α-zirconium nitride chloride by r2SCAN+rVV10 → bulk modulus 45 GPa
orthorhombic Al3Ge4Ho2 (Cmce) by r2SCAN meta-GGA → bulk modulus 84 GPa
triclinic Fe5O12Ti3 (P1) by r2SCAN+U → bulk modulus 189 GPa
hexagonal Pd3Y (P6_3/mmc) by r2SCAN meta-GGA → bulk modulus 135 GPa
PtGeO4 (P2/m) by r2SCAN meta-GGA → bulk modulus 248 GPa
tetragonal BaCaIr2Si2 (P4mm) by r2SCAN+rVV10 → bulk modulus 45 GPa
cubic Be4O7Te (F-43m) by r2SCAN meta-GGA → bulk modulus 201 GPa
tetragonal Cu2HgO4 (I4_1/a) by r2SCAN meta-GGA → bulk modulus 142 GPa